Computed values

the gas-phase reaction Al(CH3CH(CH3)O)(CH3)2 + Si(NH2)4 → Al(CH3)2(NH2) + Si(NH2)3(OCH(CH3)2), second reactant: a molecular model of an amino group; surface modeled: silicon nitride by PW6B95-D3(BJ)//ωB97X-D3(BJ) (remark: not checked against measurements) → singlet TS enthalpy at 298 K with respect to the isolated reactants (step 1 of 2) -64.0 kJ/mol
reduced-density amorphous InGaZnO4 (ρ = 5.53 g cm⁻³), In atom (bonded to 6 O; 2.89 Å from the defect) at an O vacancy (charge 0; the missing O was bonded to 2 In, 1 Ga and 1 Zn; nearest metals Ga at 1.4 Å, Zn at 1.6 Å, In at 2.5 Å, In at 2.9 Å and Ga at 3.1 Å) by HSE06 on r2SCAN geometries (remark: such values missed their lab check, which had only other elements; a learned potential made the glass) → ¹¹⁵In quadrupole coupling C_Q (eQV_zz/h) 252 MHz
layered hexagonal (held flat) AlN with Zn on 4.17% of the cation sites and Ti on 4.17% of the cation sites, stress-free, one quasi-random Al44Zn2Ti2N48 cell by LDA (remark: not checked against measurements) → a-axis lattice parameter 3.287 Å, lattice parameter c 4.130 Å
ring opening of adsorbed cyclo[C(CH)CH(O)CHCCCH] to CHCCHCCCHCHO* on Ru(10-11) by r2SCAN+rVV10//rev-vdW-DF2 (remark: the same calculation in rev-vdW-DF2 missed its lab check) → energy barrier for the surface reaction from the adsorbed initial state 1.00 eV
bare Ir(111), surface Ir atom (bonded to 9 Ir, and to O of the adsorbate; level with the adsorbate-free surface's top heavy atom; one of 2 alike) beside intact adsorbed hexafluoroacetylacetone (enol), coverage 0.98 per nm² by r2SCAN on r2SCAN+rVV10 geometries → atoms-in-molecules (AIM) charge on Ir in the ground state 0.07 e, Bader atomic charge q(Ir) in the core-hole final state, hole charge counted -0.09 e, difference between the highest and lowest initial-state Ir 4f7/2 shifts of like atoms 0.22 eV
amorphous In-Ga oxide (In:Ga = 1:5), O vacancy holding one H (charge 0; as H on metal; the missing O was bonded to 3 Ga; nearest metals Ga at 1.6 Å, Ga at 1.9 Å, Ga at 2.3 Å, Ga at 3.4 Å and Ga at 3.6 Å) by HSE06 on r2SCAN geometries (remark: not checked against measurements; a learned potential made the glass; this form is never the stable one in HSE06) → RMS field spread σB of the whole In, Ga and H EPR hyperfine pattern about its center of gravity 130.7 mT, standard deviation σ of the entire In, Ga and H hyperfine pattern in ESR after removing the nucleus with the largest contribution 7.7 mT, spin participation number divided by the number of atoms in the cell (N ≈ 180) 0.021
the gas-phase ion-pair formation e⁻ + SiMe2(vinyl) → SiMe2⁺ + C2H3⁻ + e⁻ by r2SCAN-D4//ωB97X-D3(BJ) (remark: not checked against measurements) → thermodynamic threshold energy at 0 K 10.27 eV
free-standing (10-11) film of 3 cation layers cut from hexagonal (P-3m1) La2O3, indexing cell: 3.9 × 3.9 × 6.1 Å, adsorbates: none by r2SCAN on r2SCAN+rVV10 geometries (remark: not checked against measurements; the film left that phase as it relaxed, and what it became depends on the search) → slab energy in excess of the bulk crystal divided by the total area of both surfaces 1.174 J/m², energy relative to the bulk hexagonal (P-3m1) phase 668.1 meV per cation, absolute value of the vacuum-level discontinuity across the film 0.79 eV
amorphous In-Zn oxide (In:Zn = 1:1), O atom (neighbours In at 2.01 Å (which has 5 O), In at 2.12 Å (5 O), In at 2.12 Å (6 O)), defect-free, quenched sample 4, 1 eV broadening, energy scale calibrated to ZnO's measured peak by r2SCAN with a full core hole (remark: such values missed their lab check; a learned potential made the glass) → O K-edge absorption onset at a cross section of 0.25 Mb 531.41 eV, centroid energy of the O K-edge absorption spectrum between 528 and 548 eV 538.15 eV, O K-edge XAS peak position (1st of 3 peaks) 533.1 eV, O K-edge XAS peak position (peak 2 of 3) 537.8 eV, O K-edge XANES peak position (peak 3 of 3) 542.0 eV
the bcc Mo(110) / MnP-type PtSi(010) junction, listed from the bottom up, matched at 14:3 surface cells, strained by up to 2.1%, each crystal's close-packed rows turned from the last one's by 6° by r2SCAN + Landauer transport (remark: this method missed its lab check on sharp joins of pure metals; an idealized interface) → resistance–area product (RA) 2.43 fΩ m², mean electron reflectance for upward incidence from the lower Mo 78.4 %, average reflection probability of electrons arriving from the overlying PtSi 41.7 %, Landauer conductance per unit area 0.2466 ×10¹⁵ S/m²
free-standing ZrO2 slab (parent phase: tetragonal P42/nmc, orientation: (101), cation layers: 6), indexed on a 3.6 × 3.6 × 5.2 Å cell, bare, doped with 1 Si for Zr per 45 Å² cell, dopants in the middle layers by r2SCAN+rVV10 (remark: not checked against measurements; the k-mesh can miss a band edge) → ionisation energy on the higher-vacuum-level side 7.20 eV, IP (surface with the lower vacuum level) 7.12 eV, electron affinity (EA) at the higher-vacuum-level face 2.92 eV, depth of the conduction band minimum below the lower of the two surface vacuum levels 2.83 eV, calculated band gap (counting any surface states) 4.28 eV
bare Mo(110), MoOCl4 adsorbed on a full inhibitor layer of acetylacetone (enol) (bound by Hacac → C5H7O2* + ½ H2; 3.3 per nm²), 1.54 nm² cell by rev-vdW-DF2//r2SCAN+rVV10 (remark: not checked against measurements; the adsorbed precursor is ionized, so this holds only at about one per cell) → energy change on adsorption of the intact molecule (negative if bound) -1.69 eV
silyl-transfer reaction GeCl4 + SiH4 → GeCl3SiH3 + HCl in the gas phase by transition-state theory with Eckart tunneling on PBE0-D3(BJ)//ωB97X-D3(BJ) (remark: not checked against measurements) → common logarithm of the high-pressure limiting rate coefficient in cm³ molecule⁻¹ s⁻¹ at 100 °C -42.6, common logarithm of the high-pressure limiting rate coefficient in cm³ molecule⁻¹ s⁻¹ at 200 °C -36.2, common logarithm of the high-pressure limiting rate coefficient in cm³ molecule⁻¹ s⁻¹ at 300 °C -32.0, common logarithm of the high-pressure limiting rate coefficient in cm³ molecule⁻¹ s⁻¹ at 400 °C -29.0
aqueous [FeBr(H2O)5]²⁺, octahedral, sextet by B3LYP-D4/C-PCM with no outer waters → r(Fe–Br) 2.383 Å, shortest Fe–Ow bond distance 2.076 Å, max. iron–water bond length r(Fe–Ow) 2.129 Å
Mo((CH3)3CN)2(N(CH3)2)2 adsorbed on Si-terminated Mo5Si3(110) by optB88-vdW//rev-vdW-DF2 (remark: the same calculation in rev-vdW-DF2 missed its lab check on binding energies; some starts fell apart, so it may be short-lived) → Gibbs adsorption energy within the harmonic approximation at 200 °C and 10 Pa -0.53 eV, Gibbs adsorption energy within the harmonic approximation at 300 °C and 10 Pa -0.15 eV, Gibbs adsorption energy within the harmonic approximation at 400 °C and 10 Pa 0.23 eV
Ge(100)-(2×1) with 0.5 ML OH and 0.5 ML H (one of each on every dimer, OH all on one side of the row), band of the Ge-H stretch of GeH bonded to three Ge (one mode per cell) at the reacting site after the step O-H* + Hf(NMe2)4 → O-Hf(NMe2)3* + HNMe2, slab model with a cell area of 1.3 nm² by GGA-PBEsol (remark: not checked against measurements; the product may have lower forms; rough, from few k-points) → IIR per cell (in-plane, x + y) 34 km/mol
Si0.5Ge0.5(100), with OH on each dimer's Si and H on its Ge, on alternate sides of the row, reaction OH* + BuSH → SBu* + H2O (BuSH = butanethiol), cell footprint 1.22 nm², gas pressure set to 10 Pa by transition-state theory on rev-vdW-DF2//r2SCAN+rVV10 (remark: this method missed its lab check on sticking probabilities; one random arrangement of the alloy; with estimated vibrations) → log10 of the net rate per site in s⁻¹ at 150 °C, ignoring competing reactions -10.0, log10 of the net rate per site in s⁻¹ at 250 °C, ignoring competing reactions -8.4, log10 of the net rate per site in s⁻¹ at 350 °C, ignoring competing reactions -7.2, log10 of the net rate per site in s⁻¹ at 450 °C, ignoring competing reactions -6.4
(Zn, Sn)-codoped w-AlN with Zn on 25% and Sn on 25% of cation sites, σ = 0, single SQS configuration, Al24Zn12Sn12N48 by r²SCAN → longitudinal acoustic velocity along c (open circuit) 8.05 km s⁻¹
InTaS2 in P-6m2, r2SCAN structure by r²SCAN → a-axis ρ₀λ figure of merit in the constant-mean-free-path approximation 17.9 ×10⁻¹⁶ Ω m², ρλ along the c axis at constant λ 36.9 ×10⁻¹⁶ Ω m², ρλ product (constant mean free path, from the direction-averaged conductivity) 21.6 ×10⁻¹⁶ Ω m²
Al–I bond scission in AlI* to give Al* and I* on Al-terminated Al3Ti(110) by rev-vdW-DF2 → breaking Al-I bond distance at the TS 3.02 Å, absolute value of the transition-state imaginary frequency, frozen slab 34 cm^-1, total net Bader charge of the adsorbed species in the TS geometry -0.48 e, zero-point energy correction to the forward activation energy -0.01 eV
rhombohedral lanthanum aluminate, F_O–H_i, lowest-energy configuration for each charge state by HSE (remark: rough, as the host's stress is far from linear; the pair may not be bound; not checked against measurements) → lowest principal value of the elastic dipole tensor for q = +2, EF = E_VBM (positive = expansive) 2.6 eV, median eigenvalue of Pij for q = +2 and EF = Ev (positive = lattice expansion) 4.5 eV, largest eigenvalue of the defect force-dipole tensor at charge +2, with the Fermi level at the valence band edge (positive when the defect expands the lattice) 12.9 eV
(0001)-oriented α-Al2O3 with a bare surface, band of the symmetric Si-C stretch of CH3 bonded to Si (mixed with the motion of the slab's own bonds; one mode per cell) at the reacting site after the step SiMe3(NMe2) → SiMe3* + NMe2*, slab model with a cell area of 1.4 nm² by rev-vdW-DF2 (remark: not checked against measurements; the product may have lower forms) → IIR per cell (E ⊥ surface) 2.7 km/mol
short-circuited Pt/BaTiO3/Pt heterostructure (tetragonal P4mm film, all layers (001)-oriented), 17 cation planes thick, ending in BaO, fcc Pt strained to fit the film, abrupt single-domain model, planes counted from the interface that the polarization points away from by r2SCAN+rVV10 (remark: not checked against measurements) → mean net Bader charge on the cations of cation layer 13 1.56 e, mean net Bader charge on the cations of cation layer 14 2.28 e, mean net Bader charge on the cations of cation layer 15 1.57 e, mean net Bader charge on the cations of cation layer 16 2.27 e, mean net Bader charge on the cations of cation layer 17 1.54 e
aqueous oxidation of the Si-Si bond of SiH3-SiH3 (a cluster model of silicon) by H2O2 with NH3, 3 extra explicit H2O, preassociated etchant at 1 mol/L, multistep oxidation by r2SCAN-D4/SMD//B3LYP-D4 (remark: this method missed its lab check) → ΔG of the reactant complex vs. separated reactants (25 °C) 31.1 kJ/mol, G(TS1) − G(separated reactants) for Si–O formation at 25 °C 54.3 kJ/mol, Gibbs free energy of the intermediate (adduct) relative to the separated reactants at 25 °C 48.1 kJ/mol, free energy of the second transition state (formation of the Si-O bond with cleavage of the Si-Si and O-O bonds) with respect to the isolated reactants at 25 °C 49.0 kJ/mol, G(product complex) − G(separated reactants) at 25 °C -473.4 kJ/mol